| Compound | System | Functional | Remark | Result |
|---|---|---|---|---|
| hydroxylated monoclinic HfO$_2$ (-111) facet with 2.3 terminal OH and 2.3 μ-OH groups per nm² | C atom (bonded to 3 H and C) of intact adsorbed BuSH, surface coverage 0.76 nm⁻² | PBEsol ΔSCF on r2SCAN+rVV10 geometries | not checked against measurements | core-level C 1s binding-energy shift (relative to C bonded to 3 H and C in gaseous BuSH) -1.10 eV |
| amorphous InGaZnO$_4$ quenched at 3 K/ps | O atom (bonded to 2 In and 1 Zn; 3.00 Å from the defect) at an O vacancy holding two H (charge +2; as one H on metal and a hydroxyl; the missing O was bonded to 1 In, 1 Ga and 2 Zn; nearest metals Ga at 1.9 Å, Zn at 2.1 Å, Zn at 2.5 Å, In at 2.6 Å and Ga at 3.5 Å) | LAK on r2SCAN geometries | such values missed their lab check; a learned potential made the glass; includes a lasting rearrangement of the glass | ¹⁷O quadrupole coupling constant (C_Q) 5.32 MHz |